gaseous Ta(NtBu)(OH)2, name: (tert-butylimido)dihydroxotantalum by ωB97X-D3(BJ) → Ta-N distance 1.767 Å, Ta-O distance (center to ligand) 1.920 Å, N-Ta-O angle 118 degrees, O-Ta-O angle 124 degrees
second transition state in the aqueous cleavage of the Ta-N bond of TaO(OH)2-NHTaO(OH)2 (a cluster model of the oxidised surface of a nitride of Ta) by HF, 3 further explicit waters, etchant at 1 mol/L, a path on which the metal first binds the new group; at this point: Ta-N breaks by B3LYP-D4/C-PCM → Ta-N distance (bond to the leaving group) 3.325 Å, magnitude of the imaginary frequency 42 cm-1